Calculated properties

| compound | symmetry | functional | K0 [GPa] |
|---|---|---|---|
| CdHgSeTe | Pm, No. 6 | N12 | 42 |
| VRuO4 | Cmmm | HSE06 | 280 |